Computed values

the (11-20) R8 silicon surface (hydrogen-terminated film, 7.0 Å thick) was studied in PET-OMAD-S (machine-learned potential), where its surface formation energy with respect to the bulk and H2 molecules equals 0.164 J/m².
O-site F (F_O) (6-fold site) in Ba2CaMoO6 in No. 87 (x_F = 16.7%) was studied in HSE, where its computed largest spacing between adjacent energy levels near the Fermi level equals 1.976 eV, its computed ε(lowest unoccupied) − ε(highest occupied) equals 1.321 eV, its total magnetic moment per cell equals 1 μ_B and its maximum local spin moment equals 0.793 μ_B.